DFT results

formula, system, theory, remark, W–O bond length [Å], smallest bond length d(W–W) [Å], longest W–W bond length [Å], shortest W–O bond length to the adsorbate [Å], max. W-O bond length (substrate-adsorbate) [Å]
"O-covered W(110) (0.50 ML, threefold sites, 2×1)", "surface W atom (bonded to O and 10 W, and to 2 O of the adsorbate; 1.1 Å below the adsorbate-free surface's top heavy atom) beside reacted RuO4 (split into O2Ru (on W) and 2 × O (on W)), adsorbed at a surface density of 0.88 × 10¹⁴ per cm²", r²SCAN+rVV10, other products may be lower, 2.07, 2.67, 3.25, 2.00, 2.15